With r²SCAN+rVV10, we obtain for CrMoS4 (P-6m2) (T = 600 K) a median heat-carrier speed in the least thermally conductive direction of 1.8 km/s and a median lifetime of heat-carrying phonons along the direction of lowest thermal conductivity of 41 ps.

With r²SCAN+rVV10, we obtain for ScOCl (Pmmn) (T = 300 K) a median phonon group velocity (heat-carrying modes, κ_max direction) of 3.1 km/s and a median lifetime of the phonons responsible for heat conduction along the easiest heat-flow direction of 4.3 ps.